First-principles data

monoclinic CsVOCl$_{4}$ in C2, No. 5
functional: r2SCAN
remark: doubtful
orientationally averaged effective hole mass (harmonic average): 3.951 m₀

rhombohedral KLaIn$_{2}$Br$_{6}$ in R3, No. 146
functional: r2SCAN
orientationally averaged effective hole mass (harmonic average): 1.762 m₀

tetragonal PbLaO$_{2}$Br in I4mm, No. 107
functional: TASK
orientationally averaged effective hole mass (harmonic average): 2.527 m₀

rhombohedral CaCd$_{2}$ZnTe$_{4}$ in R3m, No. 160
functional: r2SCAN
orientationally averaged effective hole mass (harmonic average): 0.435 m₀

monoclinic BaTaNbO$_{6}$ in Cm, No. 8
functional: PBEsol
remark: doubtful
orientationally averaged effective hole mass (harmonic average): 1.299 m₀

RbKAgNbO4 in I-4
functional: PBEsol
remark: doubtful
orientationally averaged effective hole mass (harmonic average): 2.447 m₀

trigonal CsK$_{2}$F$_{3}$ in P$\bar{3}$m1, No. 164
functional: r2SCAN
remark: doubtful
orientationally averaged effective hole mass (harmonic average): 4.061 m₀

tetragonal LaBiO$_{4}$ in I4$_{1}$/a, No. 88
functional: r2SCAN
remark: doubtful
orientationally averaged effective hole mass (harmonic average): 3.308 m₀